Formula & Space group & Case & Method & Remark & Result \\
\hline
(10-10)-oriented Ca2PbBr6 surface & P-31m, #162 & 6.3 Å thick film & hybrid DFT (HSE06) & - & average nearest-neighbour interatomic distance 2.826 Å; distance between the top and bottom atomic planes of the slab 4.526 Å; smallest interatomic separation 2.800 Å \\
MnAu5Cu & P4/mmm, #123 & - & HISS & - & density of electronic states g(E) within roughly 0.4 eV on either side of the Fermi level 0.186 states/eV per atom; spin polarization near the Fermi level -0.81 %; largest on-site spin moment 4.639 Bohr magnetons \\
4Hc-tantalum(IV) selenide & P6_3mc, #186 & I_Se center (site 2 of 4), 1/24 substitution & DFT (LDA) & doubtful: it includes the strain energy of another functional's geometry & ΔE_sub -0.2 eV \\
(11-20)-oriented CdSnS2 surface & P6_3mc, #186 & 4.0 Å thick film & hybrid DFT (HSE06) & - & calculated electronic band gap 2.7 eV \\
Zr2RuGe2 & P4/mbm & neutral H interstitial, 30-atom cell & r2SCAN-L & - & density of electronic states g(E) within roughly 0.4 eV on either side of the Fermi level 0.385 states/eV per atom \\
HfZr2NbS8 & C2/m & sheet, 1 layer & DFT (LDA) & - & WF 5.7 eV \\
Y5Ir3 & P6_3/mcm, #193 & Au_Ir center, 1/12 substitution & DFT (PBEsol) & - & ΔE_sub 0.0 eV \\
MgLa2IrO6 & P21/c & (010) surface, 11.2 Å film & DFT (r2SCAN) & - & surface energy σ 1.5 J m⁻² \\